Computed values

PtAgF₆ (P3̄1c, #163), V(Pt)⁰, cell size N_atoms = 48 by r²SCAN+SOC -> DOS within ~0.4 eV of EF 0.460 states/eV per atom
Mg3RhPd2Ga3 (P-62m), neutral Rh-on-Ga antisite, 27-atom cell by LDA -> DOS within ~0.4 eV of EF 0.439 states/eV per atom